Computed values

| Formula | Space group | Functional | K0 [GPa] |
|---|---|---|---|
| tetragonal cupric oxide | P42/mmc, tetragonal | r2SCAN | 167 |